Calculated properties

Formula  Symmetry  Case  Theory  Remark  Result
ZnAu$_{2}$Sc$_{2}$In$_{3}$  P$\bar{4}$m2, #115  on the lattice of Mg3Sc2Au2Zn  optB86b-vdW  -  calculated band gap E$_{g}$ 0.0 eV
BeZnBr4  I222  -  rVV10  -  formation energy -1.2 eV per atom
In$_{5}$Mg$_{3}$Ir$_{4}$  P$\bar{4}$3m, #215  -  PET-OMat-S (machine-learned potential)  -  formation energy -0.2 eV per atom
MgBeGe2P4  I-4  -3.6% biaxial strain in the (001) plane  DFT (r2SCAN)  without LO-TO splitting  maximum zone-center phonon frequency (no LO-TO splitting) 570 cm-1
TiZnN$_{2}$  I$\bar{4}$2d, #122  +1.5% biaxial strain in the (001) plane  hybrid DFT (HSE06)  -  calculated band gap E$_{g}$ 2.8 eV
ordered CdSe$_{0.5}$Te$_{0.5}$  P$\bar{4}$m2, #115  -2.25% uniaxial strain along [001]  Stillinger-Weber (force field)  -  strain-induced change in total energy 2.455 meV per atom; axial stress under uniaxial loading (tensile positive) -1.139 GPa
PdCoNb$_{4}$Ti$_{6}$  I4/mmm, #139  -  hybrid DFT (HSE06)  -  formation energy 0.0 eV per atom
Au2SbCuIn2  P-4m2  -  PBEsol+SOC  -  electronic density of states near the Fermi level (within about 0.2 eV) 0.334 states/eV per atom